gaseous BClI2, name: chlorodiiodoborane / ωB97M-V//ωB97X-D3(BJ) (remark: not checked against measurements) / adiabatic ionisation potential (AIP) for forming the rearranged cation 9.37 eV / vertical EA 0.59 eV / electron affinity E(optimized neutral) − E(optimized anion) 1.01 eV / anion VDE 1.87 eV
gaseous NiCl2(AsH3), name: (arsine)dichloronickel / ωB97M-V//ωB97X-D3(BJ) (remark: not checked against measurements) / first adiabatic ionization energy 9.30 eV / vertical EA 2.31 eV / electron affinity E(optimized neutral) − E(optimized anion) 2.52 eV / anion VDE 2.75 eV
gaseous AlMe(tBu), name: (tert-butyl)(methyl)aluminium / ωB97M-V//ωB97X-D3(BJ) / first adiabatic ionization energy 5.87 eV
gaseous H2O, name: water / PBE0-D3(BJ)//ωB97X-D3(BJ) (remark: not checked against measurements) / first adiabatic ionization energy 12.40 eV
gaseous GaH2(NMe2), name: (dimethylamido)dihydridogallium / PBE0-D3(BJ)//ωB97X-D3(BJ) (remark: not checked against measurements) / first adiabatic ionization energy 7.76 eV
gaseous Ga(NEtMe)3, name: tris(ethylmethylamido)gallium / ωB97M-V//ωB97X-D3(BJ) (remark: not checked against measurements) / first adiabatic ionization energy 7.13 eV / electron affinity E(optimized neutral) − E(optimized anion) 0.09 eV / anion VDE 1.22 eV
gaseous Mo(MeCp)(CO), name: carbonyl(methylcyclopentadienyl)molybdenum / B2GP-PLYP-D3(BJ)//ωB97X-D3(BJ) (remark: this method's mean absolute error is over its lab check's limit; a ground state's spin is unsure; spin-contaminated) / first adiabatic ionization energy 6.33 eV
gaseous TiCl2(NMe2), name: dichloro(dimethylamido)titanium / CCSD(T)//ωB97X-D3(BJ) (remark: not checked against measurements) / first adiabatic ionization energy 7.48 eV / vertical EA 0.69 eV / electron affinity E(optimized neutral) − E(optimized anion) 1.05 eV / anion VDE 1.45 eV
gaseous GeO(OH), name: hydroxooxogermanium / ωB97M-V//ωB97X-D3(BJ) (remark: not checked against measurements) / first adiabatic ionization energy 9.41 eV / vertical EA 2.75 eV / electron affinity E(optimized neutral) − E(optimized anion) 2.97 eV / anion VDE 3.11 eV
gaseous FeBr2(CO)2, name: dibromodicarbonyliron / ωB97M-V//ωB97X-D3(BJ) (remark: not checked against measurements; a ground state's spin is unsure) / first adiabatic ionization energy 9.00 eV
gaseous CH2FCCH2 / ωB97M-V//ωB97X-D3(BJ) (remark: not checked against measurements) / first adiabatic ionization energy 7.91 eV
gaseous SnCl3(OSiH3), name: trichloro(siloxo)tin / PBE0-D3(BJ)//ωB97X-D3(BJ) (remark: not checked against measurements; the ion is at best metastable) / first adiabatic ionization energy 10.34 eV